First-principles data

titanium ruthenium silicide (TiRu6Si5) (space group No. 65), ε_[010] = +0.5%, uniaxial; r2SCAN; N(E) within ~0.4 eV of E_F 0.166 states/eV per atom; energy relative to the unstrained structure 0.293 meV atom⁻¹; stress along the uniaxial loading direction (positive for tension) 1.487 GPa
CsEuTe2 (space group P63/mmc); r2SCAN; mean atomic volume 42.6 A^3/atom
W4GeC2As (space group No. 187); r2SCAN; ΔH_f 0.19 eV per atom
Sc-Pd-Zn compound Sc2PdZn (space group No. 225); PBEsol; N(E) within ~0.2 eV of E_F 0.640 states/eV per atom; mean Fermi velocity ⟨v_F⟩ 4.541 10⁵ m/s